| crystal | space group | method | remark | E_mix (ref. Ti3MoGe2 and Ti3TaGe2, both Cmmm) [meV/atom] |
|---|---|---|---|---|
| Ti6TaMoGe4 | C2/m | DFT-LDA | doubtful: it includes the strain energy of another functional's geometry | 2.056 |